Simulation summary

With r2SCAN+rVV10, we obtain for PaOI3 (C2/m, monoclinic) a bulk modulus B0 of 21 GPa.